Simulation summary

With DFT-r2SCAN, we obtain for the (110) surface plane of tetragonal V₂Fe₄ZnSi (P4/mmm) a surface formation energy of 2.47 J m-2.
With r2SCAN+rVV10, we obtain for the (100) surface of CsRbKAuPb3Sn (Pc) a surface formation energy of 0.30 J m-2.
Calculations on the (102̄) surface plane of monoclinic MgNiTi₄N₆ (P2₁/m) with DFT-r2SCAN yield a surface formation energy of 1.26 J m-2.
With DFT-r2SCAN, we obtain for the (111̄) surface plane of monoclinic Hf₃TiN (C2/m) a surface formation energy of 1.91 J m-2.